First-principles data

r2SCAN predicts that titanium tetrafluoride in I-4 has an atomic volume of 15.3 Å³ per atom.
r2SCAN+rVV10 predicts that K2CoAs2 in Cmcm (remark: the magnetic order is undecided) has a magnetization M of 0.38 μ_B/atom.
r2SCAN+D4 predicts that silver hexathiohypodiphosphate in C2/m has a formation energy of -0.24 eV per atom.
r2SCAN gives Ti5Nb in P-62m a theoretical band-gap energy of 0.00 eV.